First-principles data

We ran rev-vdW-DF2 on Lu2Te3 in R-3m (remark: doubtful) and found that its hole mass (harmonic mean over directions) is 0.281 m_e.
When Li2CdGeSe3Te in Cm is calculated with r2SCAN meta-GGA (remark: doubtful), the electron effective mass is 0.19 m_e.
When CaAu5Pb2 in Immm is calculated with MACE-MPA-0 (machine-learned potential) (remark: without LO-TO splitting), the highest zone-center phonon is 152 cm-1.
When TiIrCuIn in F-43m ((111) in-plane biaxial strain of +1.6%) is calculated with DFT (PBEsol), the volume is 15.5 Å³/atom.
We ran mBJ on Al8P5As3 in Amm2 (remark: doubtful) and found that its electron effective mass is 0.36 m_e.
When Mn2CoAl in F-43m ((110) in-plane biaxial strain of +1.5%) is calculated with MACE-MPA-0 (machine-learned potential), the energy relative to the unstrained cell is 4.481 meV/atom and the mean in-plane stress, positive in tension is 3.969 GPa.
We ran r2SCAN+rVV10 on CoAsS3 in C2/m (lattice parameters set to CoPS3 values) and found that its density of states within about 0.2 eV of the Fermi level is 0.120 states/eV per atom.
When TiCoPtAl in F-43m (-1.2% [001] uniaxial strain) is calculated with r2SCAN+rVV10, the density of states within about 0.2 eV of the Fermi level is 0.200 states/eV per atom, the mean Fermi velocity is 2.894 10⁵ m/s, the spin polarisation near the Fermi level is 83.60 %, the largest spin moment on one atom is 1.680 μB, the energy relative to the unstrained cell is 0.996 meV/atom and the uniaxial stress, positive in tension is -1.868 GPa.